{"formula": "SO2 adsorbed on the clean Ir(111) surface", "case": "coverage 0.98 × 10¹⁴ cm⁻², molecular state", "xc": "r2SCAN+rVV10", "remark": "this method missed its lab check", "E_ad (negative values indicate attraction to the surface) [eV]": -2.07}
{"formula": "W_Ni substitutional defect at the (110) twin boundary in MnP-type NiSi", "case": "solute coverage of one atom per 0.68 nm²", "xc": "RPBE", "remark": "not checked against measurements", "E_seg at the most stable segregation site, relative to a substitutional site in bulk NiSi (negative if bound) [eV]": -0.40}
{"formula": "gas-phase reaction AlI3 → AlI2 + I", "xc": "RPBE//PBE0-D3(BJ)", "remark": "not checked against measurements", "molar enthalpy of reaction at 298 K [kJ mol⁻¹]": 278.2}
{"formula": "reaction of [Mn(H2O)6]²⁺ with C2O4²⁻ in water to give [Mn(C2O4)(H2O)4] and 2 H2O", "case": "ligand, in any protonation state: oxalate", "xc": "ωB97M-V/SMD//B3LYP-D4 with no outer waters", "remark": "this method missed its lab check; the method's mean absolute error on like measurements is 8.1 log units", "log K for binding at 25 °C": 13.2, "standard Gibbs energy of reaction (Δ_rG°) at 25 °C [kJ mol⁻¹]": -75.2}
{"formula": "amorphous phase of InGaZnO4 (270 K/ps quench)", "case": "Zn atom (neighbours O at 1.91, 1.99 and 2.03 Å; H at 1.69 Å; nearest metal In at 3.05 Å; 1.69 Å from the defect) at an O vacancy holding two H (charge +2; as one H on metal and a hydroxyl; the missing O was bonded to 1 In, 1 Ga and 2 Zn; nearest metals Ga at 1.8 Å, Zn at 2.1 Å, In at 2.3 Å, Zn at 2.5 Å and Zn at 3.3 Å)", "xc": "HSE06 ΔSCF on r2SCAN geometries", "remark": "not checked against measurements; a learned potential made the glass; without the cell's charged background, about 0.2 eV higher per unit of positive charge", "core-electron binding energy shift ΔCEBE of Zn 2p from the Zn mean in the defect-free film [eV]": 0.31}
{"formula": "Ru(0001)-supported Pd5 cluster", "case": "without surface reaction", "xc": "r2SCAN+rVV10", "remark": "this method missed its lab check", "energy of the heaped or upright form less the flat-lying form [eV]": 1.45}
{"formula": "Si dangling bond (backed by three Si) with added Cl near the interface of nitrided SiO2 on Si(001)", "case": "1.4 Å from interface 1 on the Si side", "xc": "hybrid DFT (HSE06)", "remark": "one site in one model; the site was built around H, so may be tight; a lower structure may be missing; not checked against measurements", "energy of passivation with Cl2 molecules as the source or sink of atoms (E_F midway between the Si VBM and CBM, negative if exothermic) [eV]": -2.48, "E(products) − E(reactants) for passivation by HCl yielding 1/2 H2, with ε_F at silicon midgap [eV]": -1.50}
{"formula": "non-crystalline In–Ga–Zn oxide with [In]:[Ga]:[Zn] = 10:1:1", "case": "In atom (bonded to 6 O at 2.12 to 2.39 Å), defect-free quenched configuration #1", "xc": "r2SCAN with semicore states", "remark": "such values missed their lab check, which had only other elements; a learned potential made the glass", "¹¹⁵In nuclear quadrupole coupling constant (C_Q) [MHz]": -201}
{"formula": "first intermediate in the aqueous cleavage of the Si-F bond of Si(OSiH3)3-F (a cluster model of fluorinated SiO2) by water (helped by NH3)", "case": "3 further explicit waters, etchant at 1 mol/L, associative path; at this point: adduct", "xc": "B3LYP-D4/C-PCM", "internuclear distance of the scissile Si–F bond to the leaving group [Å]": 1.725}
{"formula": "SiO2 (amorphous, 4.1 surface OH per nm²)", "case": "O atom (in a molecule with no bond to the surface; bonded to C; accepting an H bond from O) of intact adsorbed CF3COOH, adsorption density 0.69 nm⁻²", "xc": "r2SCAN on r2SCAN+rVV10 geometries", "remark": "one small patch, and a learned potential made the glass; the surface is metastable, as it has a lower form", "Bader charge on O in the ground state [e]": -1.20, "Bader charge on O in the core-hole state, including the charge of the hole [e]": -0.68, "adsorbate's uptake of Bader electrons in response to core ionisation (overstates the charge transfer)": 0.09}
{"formula": "amorphous indium gallium zinc oxide (In:Ga:Zn = 5:1:3 in atomic ratio) with interstitial fluorine", "case": "fluoride when the charge is -1, F bridging Zn, In and In at 2.02, 2.33 and 2.38 Å respectively, Fermi level at the CB minimum, chemical potential set by ½F2", "xc": "hybrid DFT (HSE06)", "remark": "a learned potential made the glass; not checked against measurements; one site in one model", "defect formation energy E^f[X^q] for q = -1 [eV]": -2.84}
{"formula": "aqueous-phase scission of the Si-C linkage by HF in the Si(CH3)2(OH)-CH3 cluster representing a low-κ SiCOH dielectric", "case": "reactants plus 3 explicit H2O, etchant conc. 1 M, dissociative mechanism", "xc": "r2SCAN-D4/SMD//B3LYP-D4", "remark": "this method missed its lab check; the change with temperature is unreliable", "log10 of the Eyring rate constant per bond (s⁻¹) at 80 °C and 1 M etchant": -9.5}